{"formula": "a Si vacancy near the interface of HfO2/SiO2 on Si(110)", "case": "0.8 Å into the Si from interface 1, the upper (110) face of Si against SiO2, at a site bonded to 1 O + 3 Si", "xc": "HSE06", "remark": "one site in one model; one charge is only metastable; includes a wider rearrangement of the stack; this method missed its lab check", "E(+1/0) − EV, with EV of Si [eV]": -0.28, "depth of the (+1/0) transition level below the Si conduction band edge [eV]": 1.41, "(+1/0) charge transition level above the VBM of amorphous SiO2 [eV]": 3.26, "CTL (+1/0) depth below the a-SiO2 CBM [eV]": 4.22, "(+1/0) charge transition level above the VBM of amorphous HfO2 [eV]": 2.57, "CTL (+1/0) depth below the a-HfO2 CBM [eV]": 2.98}
{"formula": "interstitially incorporated Fe close to where the SiO2 film meets the Si(001) substrate in model 2", "case": "1.5 Å into the Si from interface 1, bonded to 4 O at charge +2, bonded to 6 Si at charge -2", "xc": "HSE06", "remark": "one site in one model; includes a wider rearrangement of the stack; the defect moves or rebonds away from this site; a charge may be bound only by the small cell", "E(+1/0) − EV, with EV of Si [eV]": 1.08, "depth of the (+1/0) transition level below the Si conduction band edge [eV]": 0.04, "(+1/0) charge transition level above the VBM of amorphous SiO2 [eV]": 4.85, "CTL (+1/0) depth below the a-SiO2 CBM [eV]": 2.63}